Calculations on MnNi$_5$ in Cmmm with PET-OMat-S (machine-learned potential) yield a shear modulus (Hill average) of 88.60 GPa, a Young's modulus (Hill average) of 227.4 GPa, a Poisson's ratio (Hill average) of 0.283, a longitudinal speed of sound in a polycrystal of 5.811 km/s, a transverse speed of sound in a polycrystal of 3.194 km/s and an elastic Debye temperature of 475.1 K.
Calculations on C$_5$H$_4$N$_2$O$_3$Se$_2$ in P$\bar{1}$ with rVV10 yield a shear modulus (Hill average) of 8.54 GPa, a Young's modulus (Hill average) of 22.57 GPa and a Poisson's ratio (Hill average) of 0.321.